First-principles data

Task: estimate the r2SCAN+rVV10 result for fcc Pd(100) on top of hexagonal AuSn(10-10).
Answer: ideal work of separation 2.94 J/m2, shortest interatomic distance across the interface 2.53 Å and contact potential Vc 0.722 eV